First-principles data

Formula	System	Method	Remark	Co 2p3/2 chemical shift referenced to the substrate's own Co 2p3/2 line [eV]
clean Co(0001)	surface Co atom (bonded to 9 Co, and to O of the adsorbate; 0.1 Å above the adsorbate-free surface's top heavy atom; one of 3 alike) beside intact adsorbed O2, surface coverage 1.19 nm⁻²	RPBE ΔSCF on r2SCAN+rVV10 geometries	at best metastable, as a reacted form is lower; about the mean of a spin-split line	-0.06
uncovered (111) face of CoSi$_2$ with a terminal silicon–cobalt–silicon trilayer	surface Co atom (bonded to 7 Si, and to I of the adsorbate; 0.5 Å below the adsorbate-free surface's top heavy atom; one of 2 alike) beside reacted SiH2I2 (split into SiH2 (on Co and Si) and 2 × I (on Co and Si)), surface coverage 0.91 nm⁻²	RPBE ΔSCF on r2SCAN+rVV10 geometries	its lab check passed, but had no case like this; other products may be lower	-0.19